Simulation summary

When an O atom (neighbours Ga at 1.85 Å (which has 4 O), In at 2.13 Å (5 O), In at 2.14 Å (5 O)) in amorphous InGaZnO4 with a low mass density of 4.75 g cm⁻³ (defect-free, quenched sample 1) is calculated with r2SCAN (remark: not checked against measurements; a learned potential made the glass), the initial-state O 1s core-level binding energy shift relative to the O average in the defect-free film is -0.01 eV.